compound	space group	case	theory	remark	surface energy σ [J/m2]
Be2BPN4	I-42m, tetragonal	(110) face	r2SCAN	may be polar	2.98
RuCd2Cl6	C2/m, monoclinic	(10-1) face	r2SCAN+rVV10	-	0.20